DFT results

At the DFT-r2SCAN level, K5Mo4AsO16 in P-1 shows a net magnetic moment μ of 0.0 μB per atom.
At the DFT-r2SCAN level, Cu7Zr16N16Se12 in Pm shows a shear modulus G of 62 GPa and a modulus of elasticity in tension of 161 GPa.
According to DFT-r2SCAN, ScAs (scandium arsenide) in P6_3/mmc has a bulk modulus B of 92 GPa.
At the r2SCAN+rVV10 level, Ag4Co3ReTe16 in P-1 shows a crystallographic density Dx of 8.01 g/cm^3, a decomposition energy ΔEd (compound minus competing phases) of 40 meV atom⁻¹, an E_coh of 3.23 eV atom⁻¹ and a N(EF) of 0.33 per eV per atom.
According to r2SCAN+rVV10, ZnPd(BO3)2 in P21/c has a shear modulus G of 88 GPa and a modulus of elasticity in tension of 228 GPa.
At the r2SCAN+rVV10 level, PbBi14TcAs8S12 in Cm shows a formation enthalpy of -0.2 eV atom⁻¹.
According to r2SCAN+U, NiF3 (nickel trifluoride) in R-3 has a bulk modulus B of 57 GPa.
At the DFT-r2SCAN level, Zr4TaC5 in I4/m shows a crystallographic density Dx of 7.98 g/cm^3, a decomposition energy ΔEd (compound minus competing phases) of 5 meV atom⁻¹, an E_coh of 7.84 eV atom⁻¹ and a N(EF) of 0.18 per eV per atom.
At the the study of a defect in DD-RSH-CAM (with r2SCAN+rVV10's lattice and size correction) level, interstitial H in LiMg6InO8 in I4/mmm shows an EC − ED of interstitial hydrogen (DD-RSH-CAM) of 0.49 eV, a defect acceptor level above the VBM (DD-RSH-CAM) of 5.85 eV, a depth of the deepest CTL from the closest band edge (DD-RSH-CAM functional) of 0.49 eV and a formation energy of interstitial H⁺ with the Fermi level at the valence band maximum (DD-RSH-CAM, H2 gas reference) of -2.88 eV.
At the DFT-r2SCAN level, pyrochlore bismuth platinate shows a crystallographic density Dx of 10.79 g/cm^3, a decomposition energy ΔEd (compound minus competing phases) of 11 meV atom⁻¹ and an E_coh of 4.23 eV atom⁻¹.
At the DFT-PBEsol level, ZrTa2SnC2 in R3m shows a formation enthalpy of -0.7 eV atom⁻¹.
According to DFT-r2SCAN, the (110) face of CaTa2O6 (calcium metatantalate) in Pbcn has a surface energy σ of 1.1 J/m².